1. ordered Ga₀.₅Al₁.₅O₃ in R3, neutral Al monovacancy (site 3 of 3), calculated in a cell of 40 atoms: LDA net spin magnetisation per cell 3 Bohr magnetons, maximum local spin moment 0.330 Bohr magnetons
2. SnSSe in P3̄m1, Ta substituting for Sn, -0.8% biaxial strain in the (0001) plane (indexed on the ordered cell), 25% Ta doping: PBE+D3(BJ) (remark: doubtful: the moment doesn't fit the electron count, so bands are partly filled on this k-mesh) net spin magnetisation per cell 0.532 Bohr magnetons, maximum local spin moment 0.356 Bohr magnetons
3. ordered In₀.₅Ga₀.₅P in Cm, Hf substituting for In (site 1 of 2), x_Hf = 11.1%: PBEsol (remark: doubtful: the moment doesn't fit the electron count, so bands are partly filled on this k-mesh) net spin magnetisation per cell 0.749 Bohr magnetons, maximum local spin moment 0.265 Bohr magnetons
4. Cr₂S₃ in R3̄, neutral Cr monovacancy (site 3 of 3), calculated in a cell of 30 atoms: PBEsol (remark: doubtful: the moment doesn't fit the electron count, so bands are partly filled on this k-mesh) net spin magnetisation per cell 1.628 Bohr magnetons, maximum local spin moment 2.335 Bohr magnetons
5. NaI in Fm-3m, neutral I interstitial, 32-atom cell: mBJ net spin magnetisation per cell 1 Bohr magnetons, maximum local spin moment 0.350 Bohr magnetons
6. InGa3N4 in P63mc, neutral Ga vacancy, 32-atom cell: PBE net spin magnetisation per cell 3 Bohr magnetons, maximum local spin moment 0.483 Bohr magnetons
7. MgZnO2 in P3m1, Cu substituting for Zn (site 1 of 2), 12.5% Cu: RPBE net spin magnetisation per cell 1 Bohr magnetons, maximum local spin moment 0.570 Bohr magnetons
8. TlAg₂I₃ in Cmcm, Te substituting for I (2-fold site), 1/12 substitution: PW91 net spin magnetisation per cell 1 Bohr magnetons, maximum local spin moment 0.503 Bohr magnetons
9. GaSb, Sn substituting for Sb, 1/16 substitution: r²SCAN (remark: doubtful) net spin magnetisation per cell 0.000 Bohr magnetons, maximum local spin moment 0.000 Bohr magnetons
10. ordered Si₀.₀₆₂₅Ge₀.₉₃₇₅ in P3m1, neutral Ge monovacancy (site 12 of 15), calculated in a cell of 48 atoms: LDA (remark: doubtful) net spin magnetisation per cell 0.474 Bohr magnetons, maximum local spin moment 0.110 Bohr magnetons
11. high-temperature clinoenstatite (MgSiO₃) in C2/c, N substituting for O (3-fold site), x_N = 4.17%: PBEsol net spin magnetisation per cell 1 Bohr magnetons
12. LiSrTiH₆ in F4̄3m, neutral Sr monovacancy, calculated in a cell of 36 atoms: revPBE net spin magnetisation per cell 2 Bohr magnetons, maximum local spin moment 0.283 Bohr magnetons
13. K3TaO8 in I-42m, Sr substituting for K (4-fold site), 1 in 6: PBEsol net spin magnetisation per cell 1 Bohr magnetons, maximum local spin moment 0.104 Bohr magnetons
14. SrTiGeO₅ in P2₁/c, Ga substituting for Ge, 1/4 substitution: r²SCAN net spin magnetisation per cell 1 Bohr magnetons, maximum local spin moment 0.271 Bohr magnetons
15. Mg₂AlNbO₆ in R3, Ge substituting for Al, 1/4 substitution: PBE net spin magnetisation per cell 1 Bohr magnetons, maximum local spin moment 0.263 Bohr magnetons
16. IrPt₂Cu₃ in P3m1, Ga substituting for Pt (next to 6 Cu and 6 Pt), x_Ga = 25%: r²SCAN (remark: doubtful) net spin magnetisation per cell 1.829 Bohr magnetons